| Compound | Case | Theory | Remark | Result |
|---|---|---|---|---|
| non-crystalline In–Ga–Zn oxide with [In]:[Ga]:[Zn] = 1:1:2 | Zn atom (neighbours O at 1.83, 1.93 and 2.02 Å; nearest metal Zn at 2.65 Å; 6.43 Å from the defect) at an O vacancy holding one H (charge 0; as H on metal; the missing O was bonded to 1 In, 1 Ga and 2 Zn; nearest metals Zn at 1.9 Å, Ga at 2.0 Å, In at 2.1 Å, Zn at 2.3 Å and Zn at 3.4 Å) | HSE06 on r2SCAN geometries | a learned potential made the glass; it may ionize in a larger cell; this form is never the stable one in HSE06 | integrated s spin density within the atom's PAW sphere 0.005 electrons; p spin population ρp inside the atom's PAW sphere 0.009 electrons; local d spin magnetization in the PAW sphere 0.009 electrons |
| amorphous Ga-Zn oxide (Ga:Zn = 5:1) | Ga atom (neighbours O at 1.85, 1.89 and 1.91 Å; nearest metal Ga at 3.04 Å; 1.89 Å from the defect) with the most spin in its sphere at an O vacancy (charge +1; the missing O was bonded to 2 Ga and 1 Zn; nearest metals Ga at 1.9 Å, Ga at 2.0 Å, Zn at 2.5 Å, Ga at 3.0 Å and Ga at 3.2 Å) | LAK on r2SCAN geometries | a learned potential made the glass; this form is never the stable one in HSE06 | integrated s spin density within the atom's PAW sphere 0.101 electrons; p spin population ρp inside the atom's PAW sphere 0.084 electrons; local d spin magnetization in the PAW sphere 0.014 electrons |
| underdense amorphous InGaZnO4 of density 4.75 g/cm³ | In atom (neighbours O at 2.10, 2.15, 2.15, 2.18 and 2.19 Å; nearest metal Zn at 2.92 Å; 4.38 Å from the defect) at an O vacancy (charge +1; the missing O was bonded to 3 In; nearest metals In at 1.8 Å, In at 2.0 Å, In at 2.2 Å, Zn at 3.2 Å and Zn at 3.4 Å) | LAK on r2SCAN geometries | a learned potential made the glass; this form is never the stable one in HSE06 | integrated s spin density within the atom's PAW sphere 0.004 electrons; p spin population ρp inside the atom's PAW sphere 0.000 electrons; local d spin magnetization in the PAW sphere 0.001 electrons |
| non-crystalline In–Ga–Zn oxide with [In]:[Ga]:[Zn] = 2:1:3 | Zn atom (neighbours O at 1.86, 1.86 and 1.98 Å; nearest metal Zn at 3.01 Å; 2.18 Å from the defect) at an O vacancy (charge +1; the missing O was bonded to 2 In, 1 Ga and 1 Zn; nearest metals In at 1.9 Å, Zn at 2.2 Å, Ga at 2.3 Å, In at 2.8 Å and Zn at 3.7 Å) | HSE06 on r2SCAN geometries | a learned potential made the glass; this form is never the stable one in HSE06 | integrated s spin density within the atom's PAW sphere 0.002 electrons; p spin population ρp inside the atom's PAW sphere 0.012 electrons; local d spin magnetization in the PAW sphere 0.012 electrons |
| non-crystalline In–Ga–Zn oxide with [In]:[Ga]:[Zn] = 1:4:1 | Zn atom (neighbours O at 1.89, 1.92 and 2.11 Å; nearest metal Ga at 3.00 Å; 2.21 Å from the defect) at an O vacancy holding one H (charge 0; as H on metal; the missing O was bonded to 2 Ga and 1 Zn; nearest metals Ga at 1.7 Å, Ga at 2.0 Å, Zn at 2.2 Å, Ga at 3.3 Å and Ga at 3.3 Å) | HSE06 on r2SCAN geometries | a learned potential made the glass; it may ionize in a larger cell; this form is never the stable one in HSE06 | integrated s spin density within the atom's PAW sphere 0.018 electrons; p spin population ρp inside the atom's PAW sphere 0.017 electrons; local d spin magnetization in the PAW sphere 0.012 electrons |
| non-crystalline In–Ga–Zn oxide with [In]:[Ga]:[Zn] = 1:2:1 | O atom (neighbours Ga at 1.83 Å (which has 5 O), In at 2.08 Å (5 O), In at 2.35 Å (5 O); 3.04 Å from the defect) at an O vacancy (charge +1; the missing O was bonded to 1 In and 2 Ga; nearest metals In at 1.7 Å, Ga at 2.0 Å, Ga at 2.0 Å, Ga at 3.6 Å and Ga at 3.8 Å) | r2SCAN | a learned potential made the glass; this form is never the stable one in HSE06 | integrated s spin density within the atom's PAW sphere 0.007 electrons; p spin population ρp inside the atom's PAW sphere 0.040 electrons |
| non-crystalline In–Ga–Zn oxide with [In]:[Ga]:[Zn] = 4:1:1 | O atom (neighbours In at 2.12 Å (which has 5 O), In at 2.17 Å (6 O), In at 2.23 Å (5 O), In at 2.24 Å (6 O); 2.74 Å from the defect) at an O vacancy (charge +1; the missing O was bonded to 4 In; nearest metals In at 2.2 Å, In at 2.2 Å, In at 2.3 Å, In at 2.7 Å and In at 3.8 Å) | HSE06 on r2SCAN geometries | a learned potential made the glass; it may ionize in a larger cell; this form is never the stable one in HSE06 | integrated s spin density within the atom's PAW sphere 0.011 electrons; p spin population ρp inside the atom's PAW sphere 0.049 electrons |
| non-crystalline In–Ga–Zn oxide with [In]:[Ga]:[Zn] = 1:3:6 | Ga atom (neighbours O at 1.81, 1.84, 1.87 and 1.88 Å; nearest metal Zn at 2.89 Å; 2.83 Å from the defect) at interstitial H (charge 0; as H on metal; nearest metals Zn at 1.7 Å, Zn at 1.7 Å, Ga at 2.8 Å, Zn at 2.8 Å and Zn at 3.1 Å) | HSE06 on r2SCAN geometries | a learned potential made the glass; the structure isn't a minimum in HSE06; this form is never the stable one in HSE06 | integrated s spin density within the atom's PAW sphere -0.002 electrons; p spin population ρp inside the atom's PAW sphere -0.003 electrons; local d spin magnetization in the PAW sphere 0.001 electrons |
| non-crystalline In–Ga–Zn oxide with [In]:[Ga]:[Zn] = 5:1:6 | In atom (neighbours O at 2.06, 2.11, 2.20 and 2.21 Å; nearest metal Zn at 3.02 Å; 1.96 Å from the defect) with the most spin in its sphere at an O vacancy (charge +1; the missing O was bonded to 1 In, 1 Ga and 2 Zn; nearest metals Ga at 1.9 Å, In at 2.0 Å, Zn at 2.0 Å, Zn at 2.8 Å and Zn at 2.9 Å) | HSE06 on r2SCAN geometries | a learned potential made the glass; it may ionize in a larger cell; this form is never the stable one in HSE06 | integrated s spin density within the atom's PAW sphere 0.092 electrons; p spin population ρp inside the atom's PAW sphere 0.079 electrons; local d spin magnetization in the PAW sphere 0.010 electrons |
| amorphous In-Ga oxide (In:Ga = 1:1) | In atom (neighbours O at 1.99, 2.05, 2.07 and 2.13 Å; nearest metal In at 3.17 Å; 3.59 Å from the defect) at an O vacancy holding one H (charge 0; as H on metal; the missing O was bonded to 3 In; nearest metals In at 1.9 Å, In at 2.1 Å, Ga at 3.2 Å, In at 3.3 Å and In at 3.5 Å) | HSE06 on r2SCAN geometries | a learned potential made the glass; it may ionize in a larger cell; this form is never the stable one in HSE06 | integrated s spin density within the atom's PAW sphere 0.002 electrons; p spin population ρp inside the atom's PAW sphere 0.001 electrons; local d spin magnetization in the PAW sphere 0.000 electrons |
| am-Ga2O3 | O atom (neighbours Ga at 1.85 Å (which has 5 O), Ga at 1.95 Å (5 O), Ga at 2.02 Å (5 O); H at 2.28 Å; 2.28 Å from the defect) at interstitial H (charge 0; as unbonded H; nearest metals Ga at 2.4 Å, Ga at 2.4 Å, Ga at 2.5 Å, Ga at 2.7 Å and Ga at 3.0 Å) | r2SCAN | a learned potential made the glass; this form is never the stable one in HSE06 | integrated s spin density within the atom's PAW sphere 0.004 electrons; p spin population ρp inside the atom's PAW sphere 0.066 electrons |
| non-crystalline In–Ga–Zn oxide with [In]:[Ga]:[Zn] = 2:1:2 | In atom (neighbours O at 2.05, 2.13, 2.15, 2.17 and 2.23 Å; nearest metal Ga at 2.89 Å; 2.36 Å from the defect) at an O vacancy (charge +1; the missing O was bonded to 3 In and 1 Ga; nearest metals Ga at 1.8 Å, In at 2.4 Å, In at 2.4 Å, In at 2.5 Å and Ga at 3.6 Å) | r2SCAN | a learned potential made the glass; this form is never the stable one in HSE06 | integrated s spin density within the atom's PAW sphere 0.002 electrons; p spin population ρp inside the atom's PAW sphere 0.001 electrons; local d spin magnetization in the PAW sphere 0.002 electrons |
| non-crystalline In–Ga–Zn oxide with [In]:[Ga]:[Zn] = 1:3:2 | Zn atom (neighbours O at 1.92, 1.94 and 2.09 Å; H at 1.66 Å; nearest metal Ga at 2.80 Å; 1.66 Å from the defect) at an O vacancy holding one H (charge 0; as H on metal; the missing O was bonded to 2 Ga and 1 Zn; nearest metals Ga at 1.7 Å, Ga at 1.8 Å, Zn at 2.0 Å, Ga at 3.5 Å and Zn at 3.6 Å) | HSE06 on r2SCAN geometries | a learned potential made the glass; this form is never the stable one in HSE06 | integrated s spin density within the atom's PAW sphere 0.003 electrons; p spin population ρp inside the atom's PAW sphere 0.008 electrons; local d spin magnetization in the PAW sphere 0.013 electrons |
| amorphous ternary oxide containing indium and gallium in a mole ratio of 1 to 2 | In atom (neighbours O at 2.15, 2.15, 2.16, 2.20, 2.21 and 2.63 Å; nearest metal Ga at 3.13 Å; 4.08 Å from the defect) at an O vacancy holding one H (charge 0; as H on metal; the missing O was bonded to 2 In and 1 Ga; nearest metals Ga at 1.6 Å, In at 2.2 Å, In at 2.7 Å, Ga at 3.1 Å and Ga at 3.4 Å) | HSE06 on r2SCAN geometries | a learned potential made the glass; this form is never the stable one in HSE06 | integrated s spin density within the atom's PAW sphere 0.004 electrons; p spin population ρp inside the atom's PAW sphere 0.000 electrons; local d spin magnetization in the PAW sphere 0.001 electrons |
| amorphous ternary oxide containing gallium and zinc in a mole ratio of 2 to 1 | Zn atom (neighbours O at 1.96, 1.99, 2.08 and 2.32 Å; nearest metal Ga at 2.78 Å; 1.64 Å from the defect) at an O vacancy (charge +1; the missing O was bonded to 2 Ga and 1 Zn; nearest metals Zn at 1.6 Å, Ga at 1.7 Å, Ga at 2.7 Å, Ga at 3.2 Å and Ga at 3.5 Å) | r2SCAN | a learned potential made the glass; this form is never the stable one in HSE06 | integrated s spin density within the atom's PAW sphere 0.029 electrons; p spin population ρp inside the atom's PAW sphere 0.039 electrons; local d spin magnetization in the PAW sphere 0.013 electrons |
| amorphous ternary oxide containing gallium and zinc in a mole ratio of 1 to 5 | Zn atom (neighbours O at 1.90, 1.99 and 2.06 Å; nearest metal Zn at 2.73 Å; 1.7 Å from the defect) with the most spin in its sphere at an O vacancy (charge +1; the missing O was bonded to 1 Ga and 2 Zn; nearest metals Zn at 1.7 Å, Zn at 1.8 Å, Ga at 2.5 Å, Zn at 2.7 Å and Zn at 2.8 Å) | HSE06 on r2SCAN geometries | a learned potential made the glass; this form is never the stable one in HSE06 | integrated s spin density within the atom's PAW sphere 0.077 electrons; p spin population ρp inside the atom's PAW sphere 0.068 electrons; local d spin magnetization in the PAW sphere 0.003 electrons |